{"compound": "Ba3I5Cl", "space_group": "Amm2", "method": "HSE06 hybrid DFT", "computed band-gap energy [eV]": 3.91}
{"compound": "ZnGeCl", "space_group": "P-3m1", "method": "r2SCAN+rVV10", "computed band-gap energy [eV]": 0.23}
{"compound": "Sr2ZnGaS", "space_group": "R3m", "method": "r2SCAN meta-GGA", "computed band-gap energy [eV]": 0.00}
{"compound": "TiH4As2O9", "space_group": "I4", "method": "r2SCAN meta-GGA", "computed band-gap energy [eV]": 4.05}